Computed values

With r2SCAN+rVV10, we obtain for W-site Al paired with a neighbouring S vacancy in free-standing ML 2H-WS2 (remark: such values missed their lab check) a transition level above valence band (+1/0) of 0.04 eV, a transition level below conduction band (+1/0) of 1.94 eV, a transition level relative to the vacuum level (+1/0) of -5.92 eV, a transition level above valence band (0/-1) of 1.05 eV, a transition level below conduction band (0/-1) of 0.93 eV and a transition level relative to the vacuum level (0/-1) of -4.91 eV.

With r2SCAN with HSE06 band edges, we obtain for C on O's site in α-Ga2O3 (space group R-3c) (remark: an unsure finite-size correction; the host's gap may be too narrow) a transition level above valence band (+6/+4) of 1.84 eV and a transition level below conduction band (+6/+4) of 2.80 eV.

Calculations on Nb_Al in ordered Ga0.75Al0.25P (space group #215) (ordered phase of the alloy) with DFT-HSE06 (remark: less sure for a partly filled d or f shell) yield a transition level above valence band (+1/0) of 0.67 eV and a transition level below conduction band (+1/0) of 1.62 eV.

With dielectric-dependent range-separated hybrid r2SCAN, we obtain for Pb_Ga defect in a free-standing GaS monolayer (remark: such values missed their lab check) a transition level above valence band (+1/0) of 2.21 eV, a transition level below conduction band (+1/0) of 2.08 eV, a transition level relative to the vacuum level (+1/0) of -5.12 eV, a transition level above valence band (0/-1) of 2.80 eV, a transition level below conduction band (0/-1) of 1.49 eV and a transition level relative to the vacuum level (0/-1) of -4.53 eV.

With DD-r2SCAN, we obtain for F on N's site next to a vacancy of Ga in wurtzite GaN (space group P63mc) (in its lowest form at each charge) (remark: the spin is unsure; not checked against measurements) a transition level above valence band (+1/0) of 1.40 eV, a pressure coefficient of the transition level's height above the valence band (+1/0) of -6 meV/GPa and a pressure coefficient of the transition level's depth below the conduction band (+1/0) of 44 meV/GPa.

Calculations on an additional nickel atom in an a-C:H matrix with 36 atomic percent hydrogen (energetically preferred site of each cell, arithmetic mean over cells) with DD-PBE0 on r2SCAN geometries (remark: not checked against measurements; the glass is a bond-switching model; charge or spin leaves the guest in some cells; an electronic state is unsure; inside a band) yield a transition level above valence band (+2/+1) of -1.00 eV.

With r2SCAN with HSE06 band edges, we obtain for Ba_Y in YAl3N4 (space group #8) (ordered phase of the alloy) (remark: the host's gap may be too narrow; this method missed its lab check) a transition level above valence band (+1/0) of 0.91 eV, a transition level below conduction band (+1/0) of 2.80 eV, a transition level above valence band (0/-1) of 1.56 eV and a transition level below conduction band (0/-1) of 2.15 eV.

With DFT-HSE06, we obtain for Cu_Y in cubic yttria (6-coordinate Y site, mean Y–O bond length 2.28 Å, spin-only moments 1 μB (charge +1) and 2 μB (charge 0), charge 0 in a higher-lying local minimum) a transition level above valence band (+1/0) of 1.04 eV and a transition level below conduction band (+1/0) of 4.61 eV.

With DFT-r2SCAN, we obtain for a nearest-neighbor Si_C–Vac_C pair in cubic diamond (carbon) (total magnetization (μB): 1 for q = -1, 0 for q = -2) (remark: this method missed its lab check) a transition level above valence band (-1/-2) of 1.91 eV and a transition level below conduction band (-1/-2) of 2.45 eV.

Calculations on Ir_Ti in rutile titania (total magnetization (μB): 2 for q = +1, 1 for q = 0) with DFT-r2SCAN (remark: depends on the cell's size; this method missed its lab check) yield a transition level above valence band (+1/0) of 1.01 eV and a transition level below conduction band (+1/0) of 1.20 eV.

With DFT-HSE06, we obtain for a nearest-neighbor C_O–H_i pair in ordered Hf0.5Zr0.5O2 (space group #7) (O site, CN = 2 Hf + 2 Zr, ⟨d⟩ = 2.19 Å, M = 1 μB (q = 0) and 0 μB (q = -1), metastable geometry for q = 0) (remark: one charge is never the lowest (negative U)) a transition level above valence band (0/-1) of 2.47 eV and a transition level below conduction band (0/-1) of 3.15 eV.

With DFT-HSE06, we obtain for Ru_Al in ordered Ga0.875Al0.125As (space group #216) (ordered phase of the alloy) (remark: spin-orbit coupling matters here, and is left out; less sure for a partly filled d or f shell) a transition level above valence band (+1/0) of 0.67 eV, a transition level below conduction band (+1/0) of 0.81 eV, a transition level above valence band (0/-1) of 1.32 eV and a transition level below conduction band (0/-1) of 0.16 eV.

Calculations on Re_Al in Al7BN8 (space group #8) (chemically ordered alloy, 4b site, 4 N neighbors, mean bond length 1.90 Å) with r2SCAN with HSE06 band edges (remark: spin-orbit coupling matters here, and is left out; less sure for a partly filled d or f shell; a charge may not be stable; an unsure finite-size correction; the carriers may be the host's own; the host's gap may be too narrow) yield a transition level above valence band (-2/-3) of 5.00 eV and a transition level below conduction band (-2/-3) of 0.08 eV.

With r2SCAN with HSE06 band edges, we obtain for Pd_i in tungsten(VI) oxide (space group #14) (remark: a lower state may be missing; less sure for a partly filled d or f shell; a charge may not be stable; the host's gap is unsure) a transition level above valence band (+4/+3) of 1.73 eV, a transition level below conduction band (+4/+3) of 1.38 eV, a transition level above valence band (+3/+2) of 1.92 eV and a transition level below conduction band (+3/+2) of 1.19 eV.

With HSEsol, we obtain for a nearest-neighbor Mg_Al–H_i pair in rhombohedral LAO (space group #167) (lowest-energy structure taken separately for each charge) (remark: not checked against measurements) a transition level above valence band (+1/0) of 0.16 eV.

Calculations on substitutional vanadium on the silicon site complexed with a silicon vacancy defect in 4H-silicon carbide (space group #186) (one Si(h) and one Si(k) site, total magnetic moment 0 μB in charge state +1 and 1 μB in charge state 0, metastable configuration for charge +1) with DFT-HSE06 (remark: the same atoms are lower as another defect; the spin is unsure; may be a broken-symmetry spin state) yield a transition level above valence band (+1/0) of 0.07 eV and a transition level below conduction band (+1/0) of 3.07 eV.

Calculations on a nearest-neighbor Si_Hf–Ta_Hf pair in monoclinic hafnia (space group #14) (lowest-energy structure taken separately for each charge) with DD-r2SCAN (remark: not checked against measurements) yield a transition level above valence band (0/-1) of 5.50 eV, a pressure coefficient of the transition level's height above the valence band (0/-1) of 41 meV/GPa and a pressure coefficient of the transition level's depth below the conduction band (0/-1) of -34 meV/GPa.

Calculations on amorphous Ga2O3 with one added Co atom (energetically preferred site of each cell, arithmetic mean over cells) with DFT-r2SCAN (remark: not checked against measurements; a learned potential made the glass) yield a transition level above valence band (+3/+2) of 0.62 eV.

With DD-r2SCAN, we obtain for Mn_B in cubic boron arsenide (lowest-energy structure taken separately for each charge) (remark: not checked against measurements) a transition level above valence band (0/-1) of 0.56 eV, a pressure coefficient of the transition level's height above the valence band (0/-1) of 7 meV/GPa and a pressure coefficient of the transition level's depth below the conduction band (0/-1) of -13 meV/GPa.

With DFT-HSE06, we obtain for Sn_Se in ordered Mg0.125Zn0.875Se (space group #216) (site 16e of an ordered alloy, 4 Zn neighbours, ⟨d⟩ = 2.47 Å) (remark: the host's gap may be too narrow) a transition level above valence band (+4/+1) of 0.48 eV, a transition level below conduction band (+4/+1) of 2.01 eV, a transition level above valence band (+1/0) of 1.24 eV, a transition level below conduction band (+1/0) of 1.25 eV, a transition level above valence band (0/-1) of 1.69 eV and a transition level below conduction band (0/-1) of 0.81 eV.

With DFT-HSE06, we obtain for a nearest-neighbor Ge_Si–Cl_i pair in silicon (total magnetization (μB): 0 for q = +1, 1 for q = 0) (remark: the pair isn't bound at some charges; depends on the cell's size) a transition level above valence band (+1/0) of 1.09 eV and a transition level below conduction band (+1/0) of 0.05 eV.

Calculations on H_O in ordered Mg0.5Zn0.5O (space group #26) (ordered alloy, substitution at a 2a site surrounded by 2 magnesium and 2 zinc atoms, on average 1.98 Å away) with HSE06 + a hydrogenic model with r2SCAN's band mass (remark: the host's gap may be too narrow; this method missed its lab check) yield a transition level above valence band (+1/0) of 3.78 eV and a transition level below conduction band (+1/0) of 0.08 eV.

Calculations on Ta_Al in ordered In0.25Al0.75P (space group #215) (ordered phase of the alloy) with r2SCAN with HSE06 band edges (remark: spin-orbit coupling matters here, and is left out; less sure for a partly filled d or f shell; the host's gap may be too narrow) yield a transition level above valence band (+2/+1) of 0.70 eV, a transition level below conduction band (+2/+1) of 1.70 eV, a transition level above valence band (+1/0) of 1.37 eV and a transition level below conduction band (+1/0) of 1.03 eV.

With DFT-r2SCAN, we obtain for Cu_Zn in zinc(II) selenide (lowest-energy structure taken separately for each charge) (remark: not checked against measurements) a transition level above valence band (0/-1) of 0.49 eV, a pressure coefficient of the transition level's height above the valence band (0/-1) of -8 meV/GPa and a pressure coefficient of the transition level's depth below the conduction band (0/-1) of 73 meV/GPa. In experiments on ZnSe (F-43m), the defect level above the valence band is 0.6 eV (for Cu, acceptor).

With DFT-HSE06, we obtain for Gd_Zn in zinc telluride (remark: spin-orbit coupling matters here, and is left out; a charge may not be stable; this method missed its lab check; 4f levels left out) a transition level above valence band (0/-1) of 2.22 eV and a transition level below conduction band (0/-1) of 0.10 eV.

With r2SCAN with HSE06 band edges, we obtain for Re on In's site in InAl7N8 (space group Cm) (an ordered alloy) (remark: spin-orbit coupling matters here, and is left out; less sure for a partly filled d or f shell; a charge may not be stable; an unsure finite-size correction; the host's gap may be too narrow) a transition level above valence band (+4/+3) of 0.22 eV and a transition level below conduction band (+4/+3) of 4.31 eV.

With DD-r2SCAN, we obtain for a nearest-neighbor C_Si–Hf_Si pair in β-silicon nitride (lowest-energy structure taken separately for each charge) (remark: not checked against measurements) a transition level above valence band (0/-1) of 3.97 eV, a pressure coefficient of the transition level's height above the valence band (0/-1) of 8 meV/GPa and a pressure coefficient of the transition level's depth below the conduction band (0/-1) of 6 meV/GPa.

Calculations on an extra Ni atom in amorphous Zn2SiO4 (mean over cells' lowest sites) with r2SCAN+rVV10 on r2SCAN geometries (remark: not checked against measurements; a learned potential made the glass) yield a transition level above valence band (+2/+1) of 2.06 eV.

Calculations on Ag_Ti in tetragonal STO (space group #140) (total magnetization (μB): 1 for q = 0, 2 for q = -1) with DFT-HSE06 (remark: one charge is never the lowest (negative U); depends on the cell's size; may include a distortion of the host itself) yield a transition level above valence band (0/-1) of 0.93 eV and a transition level below conduction band (0/-1) of 2.43 eV.

With r2SCAN with HSE06 band edges + a hydrogenic model with r2SCAN's band mass, we obtain for K_i in ordered Ga0.25Al0.75P (space group #215) (ordered phase of the alloy) (remark: a lower state may be missing) a transition level above valence band (+1/0) of 2.16 eV and a transition level below conduction band (+1/0) of 0.15 eV.

With DFT-HSE06, we obtain for Ni_Al in ordered AlSb0.75As0.25 (space group #215) (ordered phase of the alloy) (remark: spin-orbit coupling matters here, and is left out; less sure for a partly filled d or f shell; this method missed its lab check) a transition level above valence band (0/-1) of 0.09 eV and a transition level below conduction band (0/-1) of 1.33 eV.

Calculations on Be_Y in trigonal yttrium oxyfluoride with DD-RSH-CAM (remark: a charge may not be stable; the carriers may be the host's own; the host's gap may be too wide; this method missed its lab check) yield a transition level above valence band (+3/+2) of 2.24 eV, a transition level below conduction band (+3/+2) of 6.29 eV, a transition level above valence band (+2/+1) of 2.48 eV and a transition level below conduction band (+2/+1) of 6.05 eV.